{"formula": "hydrogenated silicon-rich silicon nitride (SRN, a-SiN:H, H atomic fraction 13%) represented by Si52N56H16", "case": "reaction Si-H + H2 → Si-H + H2 of one molecule with one Si-H bond, at one 1.48 Å bond picked as typical, with the attacked Si bonded to 1 H and 3 N, and the leaving H to 1 Si, in the product", "xc": "r2SCAN+rVV10", "remark": "the glass is a bond-switching model", "distance between the attacked Si and the attacking H of the molecule [Å]": 1.48}